DFT results

DFT-LDA run on L12 Pd3Au in Pm-3m (remark: doubtful) finished: density of states within about 0.4 eV of the Fermi level = 1.155 states/eV per atom